{"compound": "NiCo", "space_group": "R-3m", "system": "(10-10) surface plane, thickness t = 4.9 Å", "method": "PET-OMat-S (machine-learned potential)", "γ_surf [J/m2]": 2.4}
{"compound": "AuPt", "space_group": "R-3m", "system": "(11-20) surface plane, thickness t = 4.2 Å", "method": "SevenNet-0 (machine-learned potential)", "γ_surf [J/m2]": 1.5}
{"compound": "beta-gallium nitride", "system": "(110) surface plane, thickness t = 7.9 Å", "method": "PBE", "remark": "doubtful: it includes the strain energy of another functional's geometry", "γ_surf [J/m2]": 2.0}
{"compound": "hcp strontium", "space_group": "P6_3/mmc", "system": "(10-10) surface plane, thickness t = 10.8 Å", "method": "r2SCAN", "γ_surf [J/m2]": 0.4}
{"compound": "HfVN2", "space_group": "P-6m2", "system": "(11-20) surface, 8.8 Å film", "method": "MACE-MPA-0 (machine-learned potential)", "γ_surf [J/m2]": 1.8}
{"compound": "In3Sc2YN6", "space_group": "C2/m", "system": "(100) surface plane, thickness t = 13.9 Å", "method": "PBE", "remark": "doubtful: it includes the strain energy of another functional's geometry", "γ_surf [J/m2]": 1.0}
{"compound": "iron palladium", "space_group": "R-3m", "system": "(11-20) surface plane, thickness t = 8.1 Å", "method": "r2SCAN", "remark": "doubtful: it includes the strain energy of another functional's geometry", "γ_surf [J/m2]": 1.8}
{"compound": "CdSnSeTe", "space_group": "R3m", "system": "(11-20) surface, 6.4 Å film", "method": "PET-MAD-S 1.6 (machine-learned potential)", "γ_surf [J/m2]": 0.2}
{"compound": "GaIn4P3As2", "space_group": "R3m", "system": "(11-20) surface plane, thickness t = 8.3 Å", "method": "PBE+D3", "remark": "doubtful: it includes the strain energy of another functional's geometry", "γ_surf [J/m2]": 0.6}
{"compound": "CoIrSi2", "space_group": "P2_1", "system": "(001) surface plane, thickness t = 9.2 Å", "method": "PBEsol", "remark": "doubtful: it includes the strain energy of another functional's geometry", "γ_surf [J/m2]": 1.8}
{"compound": "VTaO5", "space_group": "P2_1/m", "system": "(001) surface plane, thickness t = 12.4 Å", "method": "PBEsol+U", "γ_surf [J/m2]": 0.8}
{"compound": "MgLi2", "space_group": "Cmcm", "system": "(100) surface plane, thickness t = 12.2 Å", "method": "PBE+D3(BJ)", "remark": "doubtful: it includes the strain energy of another functional's geometry", "γ_surf [J/m2]": 0.8}
{"compound": "ordered Ba0.5Sr0.5O", "space_group": "R-3m", "system": "(11-20) surface plane, thickness t = 5.7 Å", "method": "PBE", "γ_surf [J/m2]": 1.1}
{"compound": "trigonal tellurium", "space_group": "P3_121", "system": "(0001) surface plane, thickness t = 11.9 Å", "method": "LAK", "remark": "doubtful: it includes the strain energy of another functional's geometry", "γ_surf [J/m2]": 0.2}
{"compound": "CoAl3", "space_group": "Pm-3m", "system": "(111) surface plane, thickness t = 10.8 Å", "method": "SevenNet-0 (machine-learned potential)", "γ_surf [J/m2]": 0.6}
{"compound": "L10 PtFe", "space_group": "P4/mmm", "system": "(110) surface, 5.7 Å film", "method": "PBEsol", "γ_surf [J/m2]": 2.5}
{"compound": "potassium hexafluororhodate(IV)", "space_group": "P-3m1", "system": "(10-10) surface plane, thickness t = 4.9 Å", "method": "SevenNet-l3i5 (machine-learned potential)", "γ_surf [J/m2]": 0.2}
{"compound": "TlCsClI", "space_group": "P4mm", "system": "(110) surface plane, thickness t = 7.0 Å", "method": "PBEsol", "remark": "doubtful: it includes the strain energy of another functional's geometry", "γ_surf [J/m2]": 0.1}
{"compound": "RuWTa2", "space_group": "P4/mmm", "system": "(110) surface plane, thickness t = 6.7 Å", "method": "r²SCAN+SOC", "remark": "doubtful: it includes the strain energy of another functional's geometry", "γ_surf [J/m2]": 3.1}
{"compound": "ordered Hf0.5Zr0.5N", "space_group": "Pmmn", "system": "(001) surface plane, thickness t = 5.5 Å", "method": "PBE", "γ_surf [J/m2]": 1.9}
{"compound": "RuTiO4", "space_group": "Cmmm", "system": "(010) surface plane, thickness t = 10.0 Å", "method": "SevenNet-0 (machine-learned potential)", "γ_surf [J/m2]": 0.7}
{"compound": "ordered Ge0.5Si0.5O2", "space_group": "Pmn2_1", "system": "(100) surface plane, thickness t = 8.4 Å", "method": "PBE", "remark": "doubtful: it includes the strain energy of another functional's geometry", "γ_surf [J/m2]": 1.9}
{"compound": "FeB-type TiSi", "space_group": "Pnma", "system": "(100) surface, 13.1 Å film", "method": "PBE", "γ_surf [J/m2]": 2.3}
{"compound": "hcp silver", "system": "(10-10) surface plane, thickness t = 12.3 Å", "method": "EAM (force field)", "γ_surf [J/m2]": 0.7, "measured": "Ag (Fm-3m): mean surface energy 1.14 J/m² (crystal-vapor)"}